First-principles data

The (101) surface plane of Sr2Cu2ZnO2S2 [I4/mmm, tetragonal] (top layer half a plane of ZnO, then S, from the bulk band edges) was studied in hybrid DFT (HSE06), where its E_vac − E_CBM equals 2.55 eV. Within DD-RSH-CAM, an As monovacancy in ordered Ga0.25Al0.75As [P-43m, cubic] (remark: further charges may be stable) is found to have a transition level (+3/+1) above Ev of 0.44 eV, a transition level (+3/+1) below Ec of 1.67 eV, a transition level (+1/-1) above Ev of 1.22 eV and a transition level (+1/-1) below Ec of 0.89 eV. Hf on Al's site next to a vacancy of O in rhombohedral LaAlO3 [R-3c] was studied in DFT (r2SCAN), where its binding energy for (Hf_Al–V_O)^+3 from Hf_Al^+1 + V_O^+2 (isolated defects minus complex) equals -0.98 eV, its binding energy for (Hf_Al–V_O)^+2 from Hf_Al^+1 + V_O^+1 (isolated defects minus complex) equals -0.34 eV and its binding energy for (Hf_Al–V_O)^+1 from Hf_Al^+1 + V_O^0 (isolated defects minus complex) equals 0.08 eV. The (110) surface plane of La5Au2 [C2/c, monoclinic] (top layer La, then Au) was studied in DFT (r2SCAN), where its vacuum work function equals 2.66 eV. Within r2SCAN+rVV10, the (0001) surface plane of nevskite (BiSe) (top layer Se, then Bi, Se, Bi, Se and Bi) is found to have a vacuum work function of 4.90 eV. Within DFT (r2SCAN), Cl hopping between interstitial positions in wurtzite BeO (1- charge state) is found to have a migration barrier for 3D percolation of 2.04 eV. Within r2SCAN+rVV10 with HSE06 band edges, Fe at the Cd position in ordered CdTe0.25Se0.25S0.5 [I-42m, tetragonal] (defect formation energy minimized over growth conditions) is found to have a defect formation energy E^f for a mid-gap Fermi level of 0.43 eV. Within hybrid DFT (HSE06), the (101) surface plane of Ag3CuIn4Te8 [P-4, tetragonal] (top layer Ag, then Ag and 2 Te, from the bulk band edges) is found to have an E_vac − E_CBM of 4.36 eV. Within DFT (r2SCAN), a self-trapped hole polaron in AgCuGa2O4 [P-6m2, hexagonal] (remark: no self-trapped carrier was found) is found to have an energy gain upon self-trapping of 0.00 eV. Within DFT (r2SCAN), the (001) surface of Zn2MoO4(SeO3) [P21] (ending in OSe over 2 O, from the bulk band edges) is found to have an E_vac − E_CBM of 3.38 eV. Within r2SCAN with HSE06 band edges, Sm at the Ca position in Ca11Al14O32 [C2, monoclinic] (4c site (0.13, 0.36, 0.39), most favorable growth conditions for this defect) is found to have a ΔEf(q = +1) with the Fermi energy at the VBM of -3.69 eV and a ΔEf(q = 0) with the Fermi energy at the VBM of 1.21 eV. Within r2SCAN+U+rVV10, Mg2VI6 [P-31m, trigonal] is found to have an E_vac − E_CBM (monolayer) of 2.88 eV, a geometric thickness of one layer (without vdW radii) of 3.31 Å, a layer strain upon isolation from the bulk of 0.0 %, a stacking period per layer in the parent crystal of 6.84 Å and a closest interlayer contact distance of 4.25 Å.